Calculated properties

NbN in #187, Al diffusing by the vacancy mechanism, on Nb's site, paired with a vacancy of Nb | r2SCAN meta-GGA (remark: this method missed its lab check) | activation energy of diffusion at a fixed vacancy concentration 2.00 eV
Ti2N in #136, Ta diffusing by the vacancy mechanism, on Ti's site, paired with a vacancy of Ti | optB86b-vdW on r²SCAN geometries (remark: the same calculation in r2SCAN missed its lab check) | activation energy of diffusion at a fixed vacancy concentration 2.80 eV
TaSi2 in #180, Pt diffusing by the vacancy mechanism, on Si's site, paired with a vacancy of Si | RPBE on r²SCAN geometries (remark: the same calculation in r2SCAN missed its lab check) | activation energy of diffusion at a fixed vacancy concentration 0.85 eV
NiSi in #62, Ru diffusing by the vacancy mechanism, on Ni's site, paired with a vacancy of Ni, axes b < a < c | optB86b-vdW on r²SCAN geometries (remark: the same calculation in r2SCAN missed its lab check) | activation energy of diffusion at a fixed vacancy concentration 2.67 eV
CuAl2 in I4/mcm, Ti migration by the vacancy mechanism, on Al's site, paired with a vacancy of Al | optB86b-vdW on r²SCAN geometries (remark: the same calculation in r2SCAN missed its lab check) | activation energy of diffusion at a fixed vacancy concentration 0.59 eV
Ta2N in #162, Si diffusing by the vacancy mechanism, on Ta's site, paired with a vacancy of Ta | RPBE on r²SCAN geometries (remark: the same calculation in r2SCAN missed its lab check) | activation energy of diffusion at a fixed vacancy concentration 2.31 eV
WSi2 in #139, Ni diffusing by the vacancy mechanism, on Si's site, paired with a vacancy of Si | optB86b-vdW on r²SCAN geometries (remark: the same calculation in r2SCAN missed its lab check; may not be converged with the cell's size; a lower, disordered structure isn't counted) | activation energy of diffusion at a fixed vacancy concentration 0.90 eV
NbC in #225, Al diffusing by the vacancy mechanism, on Nb's site, paired with a vacancy of Nb | RPBE on r²SCAN geometries (remark: the same calculation in r2SCAN missed its lab check; the ideal crystal is unstable in this method) | activation energy of diffusion at a fixed vacancy concentration 4.48 eV